Simulation summary

crystal	symmetry	case	method	remark	result
C54 TiSi2	-	Mo atom occupying a Ti lattice site (Mo_Ti), substitution level 1/12	GGA-PBEsol	-	cell length a 4.750 Å; lattice parameter b 8.165 Å; c lattice constant 8.490 Å; mean distance between the dopant and its 10 nearest neighbours 2.658 Å; atomic volume change ΔΩ/Ω0 -0.474 %
W3TaSe8	Pmm2, No. 25	neutral W vacancy (V_W) (site 3 of 3), 24-atom cell, chemical potentials of the pure elements	PET-OMAD-S (machine-learned potential)	doubtful: it includes the strain energy of another functional's geometry	energy of formation 4.04 eV
Cs4NBr	P-43m	-	GGA-PBEsol	-	cell length a 7.349 Å; D_calc 2.617 g/cm^3; average distance from each atom to its closest neighbor 2.893 Å; mean Br–neighbor distance (4 nearest neighbors) 3.616 Å
VGaC2	P63mc, No. 186	-	GGA-PBEsol	-	computed lowest direct bandgap 1.023 eV
MoWC	P21/c, No. 14	(001)-oriented surface, thickness t = 9.1 Å	DFT-LDA	-	workfunction 4.19 eV
Sn2ZrPtS8	-	sheet	PET-MAD-S 1.6 (machine-learned potential)	-	heat of formation -0.78 eV/atom
GaIn4P5	Cm, No. 8	neutral In vacancy (V_In) (site 4 of 4), 30-atom cell, chemical potentials of the pure elements	DFT-LDA	doubtful: it includes the strain energy of another functional's geometry	energy of formation 4.49 eV
CdI2-type MgI2	P-3m1	sheet, 4 layers	r2SCAN+D3(BJ)	-	average distance from each atom to its closest neighbor 2.916 Å; thickness between the outermost atoms 23.97 Å; average layer spacing d_avg 6.877 Å